DFT results

a free-standing (001) film of 6 cation layers cut from polar orthorhombic (Pca21) HfO2, polar axis c, 1×2 cell, with 2 × (OH⁻ added on the positive face and H⁺ added on the negative face), doped with 1 Al for Hf and 1 interstitial H per 52 Å² cell, dopants in the middle layers; PBEsol on r²SCAN+rVV10 geometries (remark: not checked against measurements; sensitive to the arrangement of H; its sign can depend on which middle layer the dopants took); change on doping in the vacuum-level step (polarization's positive face minus polarization's negative face): 0.08 eV
D022 NbPd3; RPBE + Boltzmann transport (remark: the same calculation in r2SCAN missed its lab check); electron mean free path at 295 K, as ρλ over the phonon-limited resistivity (along a): 9.42 nm; electron mean free path at 295 K, as ρλ over the phonon-limited resistivity (along c): 8.93 nm; current-weighted electron mean free path at 295 K (along a): 11.0 nm; current-weighted electron mean free path at 295 K (along c): 11.1 nm
koutekite (Cu5As2), r2SCAN structure, axes c < a < b; HSE06; ballistic conductance per area (across the (001) plane): 0.511 ×10¹⁵ S/m²; ballistic conductance per area (across the (100) plane): 0.514 ×10¹⁵ S/m²; ballistic conductance per area (across the (010) plane): 0.490 ×10¹⁵ S/m²; ballistic conductance per area (across the (110) plane): 0.512 ×10¹⁵ S/m²; ballistic conductance per area (across the (101) plane): 0.517 ×10¹⁵ S/m²; ballistic conductance per area (across the (011) plane): 0.501 ×10¹⁵ S/m²
copper dialuminide (CuAl2) (space group #140), substrate-free layer, 0.8 nm thick, parallel to the (100) plane, 8 atomic layers, both faces Al-terminated and cut 1.09 Å above the next Al layer; PBEsol on rescaled r²SCAN geometries (remark: this method missed its lab check on elements' work functions); work function: 4.35 eV